Simulation summary

Task: estimate the GGA-PBE result for Cd3MnAs2I2 (P3m1, #156) (+1% uniaxial strain along [1-100]).
Answer: magnetic moment per atom 0.6 μ_B/atom